First-principles data

* α-cristobalite SiO2(101) with 4.9 single silanols per nm², etch step (*O)3TiF + HF(g) + H2O(g) → (*O)2TiF2···*OH + H2O(g) (HF adding across the Ti-O back bond, with H2O as the proton's relay; Ti in place of the reacting Si atom), 1.63 nm² cell: r2SCAN+rVV10 highest occupied level of the slab (before the step, relative to vacuum) -8.26 eV, lowest unoccupied level of the slab (before the step, relative to vacuum) -3.30 eV, change in the cell's outward dipole (at the transition state, from the surface before the step) 0.04 e Å